First-principles data

With PBEsol+DMFT, we obtain for N at the O position (next to 2 H) in H2FePO5 (C2/c, no. 15) (N doping level: 5%) (remark: not the ground state) a largest local d moment surviving at long times in the paramagnet of 4.723 μ_B and a max. instantaneous d moment of 4.748 μ_B.

With r2SCAN+SOC, we obtain for K substituting for Ba (7-fold site) in Ba3Zn3Ga (P-1) (1 in 12) a density of states within about 0.4 eV of the Fermi energy of 0.751 states/eV per atom.

With vdW-DF-cx, we obtain for a neutral Te-on-Se antisite (site 2 of 2) in Cd4Se3Te (P-4m2) (32-atom cell) a calculated largest E_g near the Fermi energy of 0.526 eV and a calculated energy of the lowest unoccupied state relative to the highest occupied state of 0.526 eV.

With HISS+SOC, we obtain for a slab cut parallel to the (11-20) plane of SrPtAs (approximately 11 Å thick, indexed in the unit cell of the ordered structure) a work function φ of 4.0 eV.

Calculations on the (110) surface of MnCo5Ga4 (P4/mmm) (8.0 Å film) with r²SCAN (remark: doubtful) yield a surface energy per unit area of 1.8 J m⁻².

Calculations on a free-standing 2D crystal of CoTeI (Pmmn, no. 59) (N = 3 layers) with r²SCAN yield a density of states within about 0.2 eV of the Fermi energy of 0.329 states/eV per atom.

With r²SCAN, we obtain for W at the La position (site 1 of 2) in cubic La2O3 (Ia-3, no. 206) (1-in-16 replacement) (remark: doubtful: differences from other cells or methods may come from unequal k-meshes, smearings or other settings) a largest single-site spin moment (m_max) of 1.728 μ_B.

Calculations on Ag substituting for Au in Ni2AuIn (P4/mmm) (1 in 8) with HSE06 (remark: doubtful: the average over energy may be far from the value at the Fermi level itself, and can even change the other way) yield a density of states within about 0.4 eV of the Fermi energy of 0.256 states/eV per atom.

With AM05, we obtain for PbHf2ZrO7 (P21/m, no. 11) (remark: doubtful: it includes the strain energy of another functional's geometry) a ΔH_mix relative to PbZr3O7 (P21/m) and PbHf3O7 (P21/m) of -1.284 meV atom⁻¹.

With WC, we obtain for the (100) Ba8La surface (I4/mmm, no. 139) (film 6.3 angstroms in thickness) a density of states within about 0.2 eV of the Fermi energy of 1.597 states/eV per atom.

Calculations on MgY2Te4 (C2/m, no. 12) with PET-OMat-S (machine-learned potential) yield a formation enthalpy of -1.3 eV per atom.

With LDA, we obtain for the (110) surface of Ba2YMoO6 (Fm-3m) (8.8 Å film) a work function φ of 2.8 eV.